DFT-r2SCAN predicts that anatase TiO$_2$(101) surface (I4$_1$/amd) (slab thickness = 7.0 Å) has a surface energy of 0.60 J/m². Experiment gives TiO2 (anatase, I41/amd) a mean surface energy of 0.74 J/m² (anhydrous surface). r2SCAN+rVV10 gives the (110) surface of Sc2RhZn (Fm-3m) (6.9 Å film) a surface energy of 1.61 J/m². BEEF-vdW predicts that La$_3$PAs$_2$(001) surface (Immm) (slab thickness = 12.9 Å) (remark: doubtful: it includes the strain energy of another functional's geometry) has a surface energy of 1.12 J/m². DFT (LDA) predicts that the (10$\bar{1}$0) surface of FeGa$_2$Al$_6$ intermetallic (P$\bar{6}$2m) (slab thickness = 6.1 Å) (remark: doubtful: it includes the strain energy of another functional's geometry) has a surface energy of 1.15 J/m². r2SCAN+SOC gives the (100) surface of Au$_2$Ag$_3$In$_2$ intermetallic (C2/m) (slab thickness = 9.6 Å) (remark: doubtful: it includes the strain energy of another functional's geometry) a surface energy of 0.78 J/m². DFT (LDA) gives the (11-20) surface of rock-salt SnTe (Fm-3m) (13.3 Å film) (remark: doubtful: it includes the strain energy of another functional's geometry) a surface energy of 0.41 J/m². BLYP predicts that the (110) surface of Nb$_2$MnPd intermetallic (P4/mmm) (slab thickness = 6.1 Å) (remark: doubtful: it includes the strain energy of another functional's geometry) has a surface energy of 1.54 J/m². DFT-PBEsol gives the (001) surface of Co$_2$Pt intermetallic (I4$_1$/amd) (slab thickness = 5.5 Å) a surface energy of 2.40 J/m².